First-principles data

GeSi8C3 in P3m1, V_C (q = 0) (site 1 of 3), supercell size: 36 atoms
functional: PBE
DOS near EF (about ±0.4 eV): 0.211 states/eV per atom

IrCo3 in Cmmm, Zn_Co (next to 8 Co and 4 Ir), 16.7% Zn substitution
functional: PBEsol
DOS near EF (about ±0.4 eV): 1.445 states/eV per atom
degree of spin polarisation around EF: -37.88 %
net spin magnetization integrated over the cell: 7.423 μB
largest atomic spin magnetic moment: 1.643 μB

WGeSi in C2/m
functional: PBE
DOS near EF (about ±0.4 eV): 0.197 states/eV per atom

rock-salt hafnium nitride in Fm-3m
functional: PBEsol
DOS near EF (about ±0.4 eV): 0.277 states/eV per atom

VNbC2 in R-3m
functional: PBE
DOS near EF (about ±0.4 eV): 0.466 states/eV per atom

MoTaTe4 in P-6m2, neutral Te vacancy (next to 3 Mo), 24-atom cell
functional: rev-vdW-DF2
remark: doubtful: the cells may differ in a second way, such as a distortion that only some of them made, so their differences needn't come from the stated change
DOS near EF (about ±0.4 eV): 0.579 states/eV per atom

cubic CuRh2O4
functional: r2SCAN+rVV10
remark: doubtful
DOS near EF (about ±0.4 eV): 0.569 states/eV per atom
degree of spin polarisation around EF: -55.97 %

6R-CaSi2 in R-3m, Al substituting for Si (site 1 of 2), 6.25% Al
functional: PBE
DOS near EF (about ±0.4 eV): 0.198 states/eV per atom

HfTi2N3 in P2/m
functional: PBEsol
DOS near EF (about ±0.4 eV): 0.408 states/eV per atom

RuB2 in Pmmn, neutral Ru vacancy, 24-atom cell
functional: LDA
DOS near EF (about ±0.4 eV): 0.269 states/eV per atom

Ti2CN in R-3m, O_N, 1 in every 7 substituted
functional: PBE
DOS near EF (about ±0.4 eV): 0.324 states/eV per atom

CoWP in Pnma
functional: r2SCAN
DOS near EF (about ±0.4 eV): 0.553 states/eV per atom

TaTi3Ge2Si6 in C2
functional: PBEsol
DOS near EF (about ±0.4 eV): 0.299 states/eV per atom

Sn2Si3 in R3m, V_Si (q = 0) (site 2 of 6), supercell size: 30 atoms
functional: PBEsol
DOS near EF (about ±0.4 eV): 0.212 states/eV per atom

Ge5Sn7 in Cm, As_Sn (site 2 of 7), 14.3% As substitution
functional: PBEsol
DOS near EF (about ±0.4 eV): 0.251 states/eV per atom

niobium phosphide in P63/mmc, O_P, 25% O substitution
functional: RPBE
DOS near EF (about ±0.4 eV): 0.441 states/eV per atom